{"compound": "La6CO5", "space_group": "C2/m", "system": "(010) surface, 5.5 Å film", "method": "GGA-PBEsol", "E_vac − E_F [eV]": 2.13}
{"compound": "orthorhombic YPdAl(001) surface", "system": "t_film = 3.8 Å", "method": "MS1", "E_vac − E_F [eV]": 2.76}
{"compound": "NbMo₄SSe₉", "space_group": "Cm", "system": "ultrathin sheet, 1-layer", "method": "r²SCAN+D3(BJ)", "remark": "doubtful", "E_vac − E_F [eV]": 5.61}
{"compound": "ordered SrMg₀.₅Zn₀.₅(110) surface", "space_group": "P4/mmm", "system": "t_film = 11.0 Å", "method": "GGA-PBEsol", "E_vac − E_F [eV]": 2.69}
{"compound": "TaWMo₂(010) surface", "space_group": "Immm", "system": "t_film = 6.7 Å", "method": "GGA-PBEsol", "E_vac − E_F [eV]": 4.80}
{"compound": "PtPd₂Te₆(11-20) surface", "space_group": "R-3", "system": "t_film = 10.5 Å", "method": "DFT-LDA", "E_vac − E_F [eV]": 5.21}
{"compound": "ordered MoSi₀.₅Ge₁.₅(010) surface", "space_group": "Cm", "system": "t_film = 9.8 Å", "method": "vdW-DF3-opt1", "E_vac − E_F [eV]": 4.83}
{"compound": "Ca₄Ga₂N(101) surface", "space_group": "I4₁/amd", "system": "t_film = 9.3 Å", "method": "r²SCAN", "E_vac − E_F [eV]": 2.30}
{"compound": "Ag₃Te(11-20) surface", "space_group": "P6₃/mmc", "system": "t_film = 9.2 Å", "method": "optB86b-vdW", "E_vac − E_F [eV]": 4.84}
{"compound": "Mg5Bi", "space_group": "P-62m", "system": "(10-10) surface, 14.4 Å film", "method": "HSE", "E_vac − E_F [eV]": 3.48}
{"compound": "Mg₂Sc₂Zr", "system": "thin (001)-oriented layer, ~11 Å thick, indexed on the ordered crystal's axes, outermost Mg replaced by Ag", "method": "MVS", "E_vac − E_F [eV]": 3.89}
{"compound": "L12 PtNi₃(111) surface", "space_group": "Pm-3m", "system": "t_film = 6.2 Å", "method": "HSEsol", "E_vac − E_F [eV]": 4.58}
{"compound": "Fe2Ir5Ni2", "space_group": "C2/m", "system": "(100) surface, 10.5 Å film", "method": "GGA-PBEsol", "remark": "not the ground state", "E_vac − E_F [eV]": 5.17}
{"compound": "Hf₄CN₃(11-20) surface", "space_group": "P-3m1", "system": "t_film = 7.9 Å", "method": "r²SCAN", "E_vac − E_F [eV]": 3.91}
{"compound": "YScPd4Sn2", "space_group": "R-3m", "system": "(11-20) surface, 11.6 Å film", "method": "DFT-LDA", "E_vac − E_F [eV]": 3.70}
{"compound": "Mo₂GaC(11-20) surface", "space_group": "R3m", "system": "t_film = 9.0 Å", "method": "HSE", "E_vac − E_F [eV]": 3.94}
{"compound": "YIr₄Ge₆(100) surface", "space_group": "I-42m", "system": "t_film = 9.9 Å", "method": "HISS", "E_vac − E_F [eV]": 4.69}
{"compound": "Mg₄PtSi₂(11-20) surface", "space_group": "R-3m", "system": "t_film = 8.8 Å", "method": "r²SCAN+SOC", "E_vac − E_F [eV]": 3.92}
{"compound": "tetragonal rutile VO₂(100) surface", "system": "t_film = 4.5 Å", "observed": "VO2 (P21/c): work function = 4.81 eV", "method": "GGA-PBEsol", "E_vac − E_F [eV]": 5.42}
{"compound": "Mn₃Rh", "system": "thin (111)-oriented layer, thickness ≈ 8 Å, Ir substituted for the outermost Mn", "method": "GGA-PBEsol", "E_vac − E_F [eV]": 5.26}
{"compound": "ordered Hf₀.₈Zr₀.₂Co(110) surface", "space_group": "P4/mmm", "system": "t_film = 6.6 Å", "method": "r²SCAN", "remark": "doubtful", "E_vac − E_F [eV]": 4.08}
{"compound": "Ca₂CuO₂Cl₂(100) surface", "space_group": "I4/mmm", "system": "t_film = 3.8 Å", "method": "HSEsol", "remark": "doubtful", "E_vac − E_F [eV]": 5.41}
{"compound": "Li₂AuSn₂(001) surface", "space_group": "I4₁/amd", "system": "t_film = 14.7 Å", "method": "GGA-PBEsol", "E_vac − E_F [eV]": 3.86}
{"compound": "TiW₆(11-20) surface", "space_group": "R-3", "system": "t_film = 5.9 Å", "method": "r²SCAN", "E_vac − E_F [eV]": 4.49}